DFT results

Crystal & Case & Theory & Remark & Nearest-neighbor distance of Sr [Å] \\
\hline
an extra Sr atom in hydrogenated amorphous silicon nitride (SiN:H) with 20% H & charge +2, mean over cells' lowest sites & r2SCAN & this method missed its lab check; the glass is a bond-switching model; the guest binds to a flaw of the glass in some cells & 2.54 \\